Simulation summary

crystal; symmetry; method; remark; mean high-frequency relative permittivity; zero-frequency electronic refractive index (directional average)
SrCaMgP2; Cmc21; DFT-PBEsol; doubtful; 8.322; 2.885
Hg2As3P; Pc; DFT-r2SCAN; doubtful; 14.09; 3.754
Na₂LaBiTeS₃; Pm; DFT-r2SCAN; -; 6.709; 2.590
Rb₂NaAgTiSe₄; C222; r2SCAN+D3(BJ)-ATM; -; 4.254; 2.062